HSE06 predicts that carbon on the molybdenum site (C_Mo) in molybdenite (MoS2) (#194) has a shortest C–S bond length, q = 0 of 1.83 Å, a displacement of C from the lattice site in charge state 0 of 0.87 Å, a shortest C–S bond length, q = -1 of 1.82 Å, a displacement of C from the lattice site in charge state -1 of 0.81 Å, a shortest C–S bond length, q = -2 of 1.82 Å and a displacement of C from the lattice site in charge state -2 of 0.78 Å.
DD-RSH-CAM predicts that carbon in an interstitial position (C_i) in wurtzite CdS (#186) has a shortest C–S bond length, q = +4 of 1.71 Å, a shortest C–S bond length, q = +3 of 1.75 Å, a shortest C–S bond length, q = +1 of 1.58 Å and a shortest C–S bond length, q = 0 of 1.66 Å.
r2SCAN+rVV10 predicts that interstitial C in 2H-WS2 (P63/mmc) (remark: this charge state isn't settled) has a shortest C–S bond length, q = 0 of 1.65 Å.